Task: estimate the DFT (r2SCAN) result for an In atom (bonded to 5 O; 3.68 Å from the defect) at an O vacancy with one H 3.5 Å away (charge -1; as H on metal; the missing O was bonded to 3 In and 1 Ga; the metals nearest to the vacant site are In at 1.6 Å, In at 1.8 Å, In at 2.2 Å, Zn at 3.5 Å and Ga at 3.6 Å) in amorphous InGaZnO4 (remark: such values missed their lab check, which had only other elements; a learned potential made the glass; metals trap two of the electrons, and in HSE06 such forms are almost never as stable as charge +1).
Answer: ¹¹⁵In quadrupole coupling C_Q (eQV_zz/h) -122 MHz and η (EFG) 0.68

Task: estimate the scalar-relativistic r²SCAN result for an isolated pair of neutral Lu and Ta atoms (lowest electronic state found, spin-unrestricted) (remark: spin-contaminated, so the true ground state's may differ).
Answer: excess of α over β electrons at an interatomic distance of 0.4 Å 0.00, excess of α over β electrons at an interatomic distance of 0.45 Å 0.00, excess of α over β electrons at an interatomic distance of 0.6 Å 0.00, excess of α over β electrons at an interatomic distance of 1.4 Å 0.00, excess of α over β electrons at an interatomic distance of 1.5 Å 0.00 and excess of α over β electrons at an interatomic distance of 1.6 Å 0.00

Task: estimate the HSE06 on r²SCAN geometries result for an In atom (neighbours O at 2.11, 2.15, 2.21, 2.26 and 2.26 Å; H at 1.85 Å; nearest metal Ga at 3.01 Å; 1.85 Å from the defect) at an O vacancy holding one H (charge -1; as H on metal; the missing O was bonded to 2 In and 1 Ga; nearest metals In at 1.9 Å, In at 2.0 Å, Ga at 2.8 Å, In at 3.4 Å and In at 3.4 Å) in amorphous indium gallium oxide with an atomic In:Ga ratio of 2:1 (remark: such values missed their lab check, which had only other elements; a learned potential made the glass; it may ionize in a larger cell; metals trap two of the electrons, and in HSE06 such forms are almost never as stable as charge +1; includes a lasting rearrangement of the glass).
Answer: ¹¹⁵In quadrupole coupling C_Q (eQV_zz/h) 236 MHz and η (EFG) 0.45

Task: estimate the DFT (r2SCAN) result for an O atom (neighbours Ga at 1.82 Å (which has 3 O), Ga at 1.87 Å (4 O), Ga at 1.91 Å (5 O); 3.06 Å from the defect) at an O vacancy holding one H (charge 0; as H on metal; the missing O was bonded to 1 In and 2 Ga; nearest metals Ga at 1.8 Å, Ga at 2.2 Å, In at 2.2 Å, Ga at 2.9 Å and Ga at 3.3 Å) in amorphous indium gallium oxide with an atomic In:Ga ratio of 1:5 (remark: a learned potential made the glass; it may ionize in a larger cell; this form is never the stable one in HSE06).
Answer: integrated s spin density within the atom's PAW sphere 0.006 electrons and p-projected spin density integrated over the atomic PAW sphere 0.036 electrons